A strontium-for-zinc substitution (SrZn) in wurtzite ZnO was studied in r2SCAN meta-GGA, where its Bader charge of the Sr atom (defect charge 0) equals 1.53 e.
HfCp(NMe2)3 adsorbed on β-Si3N4(0001) with 6.0 F and 6.0 NH per nm² (coverage 0.67 per nm², intact) was studied in rev-vdW-DF2//r2SCAN+rVV10 (remark: not checked against measurements), where its adsorption energy (negative if bound) equals -0.56 eV.
Within r2SCAN with HSE06 band edges, a platinum-for-aluminum substitution (PtAl) in CuAu-I GaAlAs$_{2}$ (an ordered alloy, in the growth that favours it most, with chemical potentials relative to the elements of -1.24 eV for Pt and -0.98 eV for Al) (remark: the defect may not keep this charge in a larger cell; not checked against measurements) is found to have a formation energy with Fermi level at valence band top (charge +3) of 2.95 eV.
Within r2SCAN+rVV10, a C atom (in C2H5S; bonded to 3 H and C) of reacted EtSH (split into C2H5S (on Si) and H (on Si)) on clean Si(100)-p(2×2) surface with asymmetric dimers (coverage 0.85 per nm²) (remark: other products may be lower) is found to have a bond length C-H of 1.09 Å, a bond length C-C of 1.52 Å and a height above the adsorbate-free surface's top heavy atom of 3.7 Å.
interstitial nitrogen in a monoclinic HfO$_{2}$(001) stack between TaN(001) electrodes (2.2 Å from the electrode's outer plane at interface 1, 7.5×10¹³ per cm²) was studied in HSE06 hybrid DFT (remark: one site in one model; includes another atom's leaving its site; includes a wider rearrangement of the stack; not checked against measurements), where its formation energy at the electrode's Fermi level (against N2 molecules) equals -3.66 eV.
Within harmonic transition-state theory on optB88-vdW//rev-vdW-DF2, the dissociation of MoOI$_{4}$* into MoOI$_{3}$* and I* on Si-terminated hexagonal MoSi$_{2}$(10-11) (remark: the same calculation in rev-vdW-DF2 missed its lab check on barriers; the saddle has no imaginary mode on a rigid slab; the saddle is mainly another motion than the bond's breaking; further bonds break past the saddle) is found to have a log10 of the forward rate constant in s⁻¹ (200 °C) of 10.7, a log10 of the forward rate constant in s⁻¹ (300 °C) of 11.0, a log10 of the forward rate constant in s⁻¹ (400 °C) of 11.2 and a log10 of the reaction probability per collision from the gas (300 °C) of 0.0.
Within HSE06 hybrid DFT, Mn on Y's site in cubic Y2O3 (Ia-3) (in its lowest form at each charge) (remark: the supercell may bias an open shell's anisotropy; not checked against measurements) is found to have a lowest principal value of the elastic dipole (positive if it expands the crystal) (charge 0) of -15.8 eV, a middle principal value of the elastic dipole (positive if it expands the crystal) (charge 0) of -8.2 eV and a highest principal value of the elastic dipole (positive if it expands the crystal) (charge 0) of -6.2 eV.
gaseous Ni(CO)(CNMe) (name: carbonyl(methyl isocyanide)nickel) was studied in ωB97M-V//ωB97X-D3(BJ), where its change in the cation's energy on relaxing from the neutral's geometry equals -0.27 eV.
Ga-doped polar orthorhombic ZrO$_{2}$ (Pca2₁) with Ga on 6.25% of cation sites and charge-compensating vacancies on 1.56% of O sites ((111) film at -1% biaxial strain, one quasi-random Zr30Ga2O63 cell, single domain, axis 1 the long one and 3 along the polarization as counted from fluorite) was studied in r2SCAN meta-GGA (remark: not checked against measurements; the polar phase is strongly distorted; functionals disagree widely), where its piezoelectric constant e33 equals -1.17 C/m².
A C atom (in C12H30HfN3; bonded to 2 H, N and C; one of 6 alike) of the adsorbed product of the step O-H* + Hf(NEt2)4 → O-Hf(NEt2)3* + HNEt2 on hydroxylated α-Al$_{2}$O$_{3}$(0001) surface with 15.3 bridging OH groups per nm² (coverage 0.73 per nm²) was studied in HSE06 ΔSCF on r2SCAN+rVV10 geometries (remark: not checked against measurements; the product may have lower forms), where its core-level C 1s binding-energy shift (relative to C bonded to 2 H, N and C in gaseous Hf(NEt2)4) equals -1.46 eV.
a single adatom of Co on Mo(110) with one quarter of its top-layer sites taken by W was studied in DFT (PBEsol) (remark: the same calculation in r2SCAN+rVV10 missed its lab check on metal adatoms; functionals disagree on its spin; the added element's arrangement is assumed), where its adsorption energy from the free atom (negative if bound) equals -5.340 eV.
Within LAK on r2SCAN geometries, an O atom (bonded to 1 In and 2 Ga; 2.88 Å from the defect) at interstitial H (charge -1; as a hydroxyl; nearest metals Ga at 2.4 Å, Zn at 2.8 Å, In at 2.9 Å, Ga at 3.0 Å and Ga at 3.2 Å) in amorphous InGaZnO4 of low density (5.24 g/cm³) (remark: such values missed their lab check; a learned potential made the glass; it may ionize in a larger cell; metals trap two of the electrons, and in HSE06 such forms are almost never as stable as charge +1; includes a lasting rearrangement of the glass) is found to have a quadrupole coupling C_Q of ¹⁷O of 3.95 MHz.
Within transition-state theory on HSE06//r2SCAN+rVV10 with r2SCAN+rVV10's prefactor, an In monomer on bare InP(110) (remark: the same calculation in r2SCAN+rVV10 missed its lab check on barriers) is found to have a rate per path of hopping in the easiest direction (25 °C) of 1.2e+09 s⁻¹, a rate per path of hopping in the easiest direction (100 °C) of 5e+09 s⁻¹, a rate per path of hopping in the easiest direction (250 °C) of 2.5e+10 s⁻¹ and a rate per path of hopping in the easiest direction (400 °C) of 6e+10 s⁻¹.
The band of the O-H stretch of OH bonded to Hf (the 3rd highest in wavenumber of 3 such; one mode per cell) at the reacting site before the step Hf-O-H* + HfCl4 → Hf-O-HfCl3* + HCl (earlier: HfCl4 binds at O-H and loses Cl as HCl, then H2O replaces the grafted group's Cl with OH, releasing HCl (three times)) on (101)-oriented alpha-cristobalite SiO$_{2}$ with 4.9 Q3 Si-OH surface sites per nm² (1.6 nm² cell) was studied in DFT (PBEsol) (remark: not checked against measurements; rough, from few k-points), where its infrared intensity (per cell, summed over both in-plane directions) equals 51 km/mol.
Within PBEsol + transition-state theory with r2SCAN vibrations, Al vacancy in Pt2Al3 (P-3m1) (remark: the same calculation in r2SCAN missed its lab check on diffusion in compounds) is found to have a log10 of the defect's own diffusion coefficient in cm²/s at 300 °C (in the basal plane) of -10.6.
Within HSE06-D3(BJ)//r2SCAN+rVV10, the reaction Al(CH3)2* + F* → Al vacancy + AlF(CH3)2(g) at a top Al atom (originally bonded to 4 F and 2 O) on AlOF in the amorphous phase (in a rebuilt form of the surface, 1.39 nm² cell) (remark: not checked against measurements; a state may be metastable; one site of one small amorphous model) is found to have a desorption energy of the etch product of 4.04 eV.